Simulation summary

compound & space group & case & theory & remark & result \\
\hline
vanadium niobium molybdenum oxide V$_{2}$NbMoO$_{8}$ & Cmmm, No. 65 & - & PBEsol & - & density of states within about 0.4 eV of the Fermi level 0.530 states/eV per atom; spin polarisation near the Fermi level 51.40 %; largest spin moment on one atom 1.113 μB \\
L10 CoNi & - & at 10 GPa & PBEsol & without LO-TO splitting & highest zone-center phonon 309 cm-1 \\
SSeSn & - & 2D sheet, +3% biaxial strain in its plane & PBEsol & without LO-TO splitting & highest zone-center phonon 306 cm-1 \\
SSe$_{2}$Sn$_{5}$Te$_{2}$ & Imm2, No. 44 & - & TPSS & - & calculated band gap 0.00 eV \\
DyTaO$_{4}$ (dysprosium orthotantalate) & P2/c, No. 13 & - & HSE03 & - & largest spin moment on one atom 4.941 μB \\
copper cadmium nitride Cu$_{2}$Cd$_{2}$N & P4/mmm, No. 123 & at 1.5 GPa & r2SCAN & - & volume 15.3 Å³/atom \\
SnO$_{2}$ (stannic oxide) & - & 2D sheet & LDA & - & ionization potential 8.66 eV \\
AgGeN & P6$_{3}$mc, No. 186 & - & PET-OMat-S (machine-learned potential) & - & volume 14.8 Å³/atom \\
cesium rubidium tantalum oxide Cs$_{2}$RbTaO$_{8}$ & I$\bar{4}$2m, No. 121 & - & MACE-MPA-0 (machine-learned potential) & - & formation energy -1.61 eV/atom \\
lead tin titanium oxide Pb$_{2}$SnTiO$_{6}$ & Amm2, No. 38 & - & PBE+U & doubtful & hole mass (harmonic mean over directions) 0.698 m_e \\
YSc2InN4 & P4/mmm & - & PBE & - & lowest optical phonon at the zone centre (negative if imaginary) 74.78 cm⁻¹ \\
rock-salt zirconium monoboride & - & - & PBE & - & bulk modulus 161 GPa \\